Simulation summary

According to G0W0 with spin-orbit coupling, ordered InSb0.25P0.75 (P-4m2, No. 115) has a computed E_gap of 0.59 eV.

At the DD-RSH-CAM with spin-orbit coupling level, Rh3ScO6 (R3, No. 146) shows a computed E_gap of 2.94 eV.